BaPt5 (No. 191), V(Ba)⁰ / DFT (r2SCAN) / vacancy-induced change in total magnetic moment 0.00 μB
SrCu2GeS4 (No. 154), V(S)⁰ / DFT (r2SCAN) / vacancy-induced change in total magnetic moment 0.00 μB
ordered Mg0.5Hg0.25Cd0.25S (No. 115), V(Cd)⁰ / r2SCAN+rVV10 / vacancy-induced change in total magnetic moment 0.00 μB
LiTi3N4 (No. 65), V(N)⁰ / DFT (r2SCAN) / vacancy-induced change in total magnetic moment 0.00 μB
Ho4Tl5 (P63/mcm), neutral Tl vacancy / DFT (r2SCAN) (remark: 4f moments left out) / vacancy-induced change in total magnetic moment 0.00 μB
RbZnBr3 (No. 4), V(Zn)⁰ / DFT (r2SCAN) / vacancy-induced change in total magnetic moment 0.00 μB
Cu2CdSiTe2Se2 (No. 42), V(Se)⁰ / r2SCAN+rVV10 / vacancy-induced change in total magnetic moment 0.00 μB
Li2CuCo2O6 (No. 12), V(O)⁰ / DFT (r2SCAN) / vacancy-induced change in total magnetic moment 0.50 μB
RuIrO4 (Cmmm), neutral O vacancy / DFT (r2SCAN) / vacancy-induced change in total magnetic moment 0.05 μB
BaTiGeSi2O9 (No. 40), V(O)⁰ / DFT (r2SCAN) / vacancy-induced change in total magnetic moment 0.00 μB
Sr2CdAs2 (Cmc21), neutral Cd vacancy / r2SCAN+rVV10 / vacancy-induced change in total magnetic moment 0.00 μB
ordered CdSn0.5Si0.5P2 (No. 82), V(Cd)⁰ / DFT (r2SCAN) / vacancy-induced change in total magnetic moment 1.8 μB
hexagonal ZrO, V(O)⁰ / DFT (r2SCAN) / vacancy-induced change in total magnetic moment 0.00 μB
Gd5Ru2O12 (No. 12), V(O)⁰ / DFT (r2SCAN) / vacancy-induced change in total magnetic moment 0.00 μB
Mg3Ga2S6 (No. 146), V(Mg)⁰ / DFT (r2SCAN) / vacancy-induced change in total magnetic moment 0.00 μB
KNbS2 (No. 194), V(S)⁰ / DFT (r2SCAN) / vacancy-induced change in total magnetic moment 0.00 μB